{"compound": "orthorhombic Pt3Au6ZnHg2", "space_group": "Cmm2, No. 35", "system": "+1% biaxial strain in the (100) plane", "method": "r2SCAN", "maximum distance from Hg to its first-shell neighbors [Å]": 3.061, "strain along the (100) plane normal [%]": -1.500}
{"compound": "MgHgBeS3", "space_group": "Imm2", "system": "-4.5% biaxial strain in the (001) plane", "method": "HSE06", "maximum distance from Hg to its first-shell neighbors [Å]": 2.523, "strain along the (001) plane normal [%]": 4.763}